Computed values

Hg₂Cd₃S₄Te (Imm2); r²SCAN; enthalpy of formation: -0.5 eV atom⁻¹
Zn₄Mg₄S₇Se (P3m1); MACE-MPA-0 (machine-learned potential); enthalpy of formation: -1.1 eV atom⁻¹
Au4Sn2BiSb (P2); PET-MAD-S 1.6 (machine-learned potential); enthalpy of formation: 0.0 eV atom⁻¹
Ag₂Pd₅S (I4mm); MS-B86bl; enthalpy of formation: 0.0 eV atom⁻¹
CuCN₂ (P6₃/mmc); LDA (remark: doubtful: it includes the strain energy of another functional's geometry); enthalpy of formation: 0.1 eV atom⁻¹
Al₂Rh₃Pt₃ (Pmmm); HSE06; enthalpy of formation: -0.7 eV atom⁻¹
VNbTi₂Si₄ (Pmmm); WC (remark: doubtful: it includes the strain energy of another functional's geometry); enthalpy of formation: -0.5 eV atom⁻¹
Na4Co3IrTe8 (R-3m); SevenNet-l3i5 (machine-learned potential); enthalpy of formation: -0.3 eV atom⁻¹
Ag₃Nb (Pm3̄m); SevenNet-0 (machine-learned potential); enthalpy of formation: 0.3 eV atom⁻¹
FeZrC₂ (P4/nmm); PET-OMat-S (machine-learned potential); enthalpy of formation: -0.4 eV atom⁻¹
Pd3Cd7 (Im-3m); TM; enthalpy of formation: -0.1 eV atom⁻¹
Mo₃SnSSe₇ (P3m1); rVV10; enthalpy of formation: -0.4 eV atom⁻¹